With HSE06 on r²SCAN geometries, we obtain for a Zn atom (bonded to 5 O; to 4 O without the defect; 2.60 Å from the defect) at interstitial H (charge -1; as a hydroxyl; nearest metals Ga at 2.5 Å, Zn at 2.6 Å, Ga at 2.6 Å, In at 2.8 Å and Ga at 3.0 Å) in amorphous InGaZnO4 (cooled at 270 K/ps) (remark: such values missed their lab check; a learned potential made the glass; metals trap two of the electrons, and in HSE06 such forms are almost never as stable as charge +1; includes a lasting rearrangement of the glass) a C_Q(⁶⁷Zn) of -34.8 MHz.